DFT results

Within r2SCAN meta-GGA, PtInF₆ (space group P1̄) is found to have a single-crystal elastic constant C44 of 43.1 GPa, a single-crystal elastic constant C55 of 31.8 GPa, a single-crystal elastic constant C66 of 24.5 GPa, a single-crystal elastic constant C14 of 17.6 GPa, a single-crystal elastic constant C15 of 4.6 GPa and a single-crystal elastic constant C16 of 4.2 GPa.
YCuSnSe₃ (space group P2₁/m) was studied in r2SCAN meta-GGA, where its single-crystal elastic constant C46 equals 2.9 GPa.
Within r2SCAN+rVV10, La6Bi2AsTe3 (space group C2/m) is found to have a single-crystal elastic constant C44 of 64.2 GPa, a single-crystal elastic constant C55 of 25.6 GPa, a single-crystal elastic constant C66 of 21.3 GPa, a single-crystal elastic constant C15 of 19.1 GPa, a single-crystal elastic constant C25 of -9.9 GPa and a single-crystal elastic constant C35 of -7.5 GPa.
La₂Ru₂CP₂ (space group C2/m) was studied in r2SCAN meta-GGA, where its single-crystal elastic constant C46 equals 0.9 GPa.
Within r2SCAN+rVV10, Ba6PdP2 (space group C2/m) is found to have a single-crystal elastic constant C11 of 18.0 GPa, a single-crystal elastic constant C12 of 9.6 GPa, a single-crystal elastic constant C13 of 12.5 GPa, a single-crystal elastic constant C22 of 32.9 GPa, a single-crystal elastic constant C23 of 7.5 GPa and a single-crystal elastic constant C33 of 20.4 GPa.
BaAg(SO₄)₂ (space group P1̄) was studied in r2SCAN meta-GGA, where its single-crystal elastic constant C11 equals 118 GPa, its single-crystal elastic constant C12 equals 38.1 GPa, its single-crystal elastic constant C13 equals 44.1 GPa, its single-crystal elastic constant C22 equals 76.1 GPa, its single-crystal elastic constant C23 equals 36.3 GPa and its single-crystal elastic constant C33 equals 63.6 GPa.
Within r2SCAN meta-GGA, Zn₃Ga₃Al₂ (space group P1̄) is found to have a single-crystal elastic constant C44 of 9.3 GPa, a single-crystal elastic constant C55 of 15.5 GPa, a single-crystal elastic constant C66 of 14.4 GPa, a single-crystal elastic constant C14 of 0.8 GPa, a single-crystal elastic constant C15 of 16.5 GPa and a single-crystal elastic constant C16 of 5.6 GPa.
Within r2SCAN+rVV10, Sn6As2Te3Se (space group C2/m) is found to have a single-crystal elastic constant C11 of 110 GPa, a single-crystal elastic constant C12 of 23.7 GPa, a single-crystal elastic constant C13 of 27.5 GPa, a single-crystal elastic constant C22 of 91.0 GPa, a single-crystal elastic constant C23 of 59.8 GPa and a single-crystal elastic constant C33 of 83.2 GPa.
Ba₅Mg₄Au₄ (space group I4/m) was studied in r2SCAN meta-GGA, where its single-crystal elastic constant C16 equals 1.5 GPa.
C₁₃H₉F₂NO (space group P1̄) was studied in r2SCAN+rVV10, where its single-crystal elastic constant C11 equals 27.5 GPa, its single-crystal elastic constant C12 equals 13.0 GPa, its single-crystal elastic constant C13 equals 7.2 GPa, its single-crystal elastic constant C22 equals 17.9 GPa, its single-crystal elastic constant C23 equals 8.8 GPa and its single-crystal elastic constant C33 equals 53.9 GPa.
BaCr₂(P₂O₇)₂ (space group P1̄) was studied in r2SCAN+U, where its single-crystal elastic constant C44 equals 45.8 GPa, its single-crystal elastic constant C55 equals 39.0 GPa, its single-crystal elastic constant C66 equals 53.9 GPa, its single-crystal elastic constant C14 equals -1.2 GPa, its single-crystal elastic constant C15 equals 6.8 GPa and its single-crystal elastic constant C16 equals 5.8 GPa.
Within r2SCAN meta-GGA, NiPt₂Sn₄ (space group C2/m) is found to have a single-crystal elastic constant C46 of 28.4 GPa.